Computed values

CoGdTeO$_{6}$ in P$\bar{3}$1c, no. 163 by r2SCAN+U -> valence-band hole effective mass within the ab plane 8.3 mₑ, hole effective mass along the c axis 7.0 mₑ
CuPtLa$_{2}$Si$_{4}$ in Amm2, no. 38 by DFT (r2SCAN) -> intraband plasma frequency 3.37 eV, v$_{F}$,rms 5.88 ×10⁵ m/s, product of resistivity and mean free path 27.1 ×10⁻¹⁶ Ω m², lowest plasma frequency ω$_{p}$ 3.12 eV, maximum plasma frequency 3.54 eV, ρλ product along the best axis 25.1 ×10⁻¹⁶ Ω m²
ZnH$_{4}$C$_{4}$O$_{4}$ in C2, no. 5 by DFT (r2SCAN) -> first-neighbor distance r(H–C) 1.09 angstrom, first-neighbor distance r(C–O) 1.26 angstrom, first-neighbor distance r(Zn–O) 1.95 angstrom
SnCaBa in Pnma, no. 62 by r2SCAN shifted to the HSE06 gap -> refractive index along the a axis at 589 nm 3.42, refractive index for 589 nm light polarised parallel to the b-axis 3.42, refractive index at 589 nm for light polarized along c 3.87
Ga$_{2}$Pd$_{6}$As in P$\bar{6}$2m, no. 189 by DFT (r2SCAN) -> Pd 4d orbital occupancy per atom 9.3, occupied Pd 4d band centre relative to E$_{F}$ -2.93 eV, Ga 4s orbital occupancy per atom 1.2, occupied Ga 4s band centre relative to E$_{F}$ -6.90 eV, Ga 4p orbital occupancy per atom 2.1, occupied Ga 4p band centre relative to E$_{F}$ -3.45 eV
BaSr7Mn2Ti6O24 in Amm2 by r2SCAN+U -> normalized volume derivative of the magnetic moment, (V/M)(dM/dV) 0.47, bulk modulus (K) 182 GPa
RhLaTeO$_{6}$ in P$\bar{3}$1c, no. 163 by DFT (r2SCAN) -> Te 5s orbital occupancy per atom 0.8, occupied Te 5s band center relative to the valence band maximum -10.28 eV, Te 5p orbital occupancy per atom 1.2, occupied Te 5p band center relative to the valence band maximum -6.56 eV, O 2p orbital occupancy per atom 4.9, occupied O 2p band center relative to the valence band maximum -3.75 eV
CH3NH3C4H5O6 in P1 by r2SCAN+rVV10 -> enthalpy of formation -0.69 eV atom⁻¹
La$_{4}$AsS$_{3}$ in I4/mmm, no. 139 by r2SCAN+rVV10 -> bulk modulus K 83 GPa
Cu$_{2}$La$_{2}$Ba$_{4}$O$_{9}$ in P$\bar{4}$n2, no. 118 by r2SCAN+U -> Ba 5p orbital occupancy per atom 5.9, occupied Ba 5p band center relative to the valence band maximum -11.08 eV, La 5d orbital occupancy per atom 1.3, occupied La 5d band center relative to the valence band maximum -2.34 eV, La 4f orbital occupancy per atom 0.2, occupied La 4f band center relative to the valence band maximum -1.40 eV
AgCa$_{3}$P in Pnma, no. 62 by r2SCAN+rVV10 -> intraband plasma frequency 2.26 eV, v$_{F}$,rms 3.20 ×10⁵ m/s, product of resistivity and mean free path 33.9 ×10⁻¹⁶ Ω m², lowest plasma frequency ω$_{p}$ 1.88 eV, maximum plasma frequency 2.86 eV, ρλ product along the best axis 24.7 ×10⁻¹⁶ Ω m²
Pd15AlSn4 in P4/mmm by DFT (r2SCAN) -> Pd 4d orbital occupancy per atom 9.3, occupied Pd 4d band centre relative to E$_{F}$ -2.69 eV, Al 3p orbital occupancy per atom 1.9, occupied Al 3p band centre relative to E$_{F}$ -3.81 eV, Sn 5s orbital occupancy per atom 1.4, occupied Sn 5s band centre relative to E$_{F}$ -7.45 eV